Calculated properties

Compound  Space group  Theory  Result  experiment
Ni2FeF7  P-1  r2SCAN+U  ρ 4.44 g/cm^3; E_compound − E_competing phases 11 meV per atom  -
Ca2SnS4  Cmcm  r2SCAN+rVV10  ρ 2.88 g/cm^3; E_compound − E_competing phases 147 meV per atom; cohesive energy per atom 4.38 eV/atom  Ca2SnS4 (orthorhombic, Pnma): density = 2.9256 g/cm³ (calculated from X-ray cell)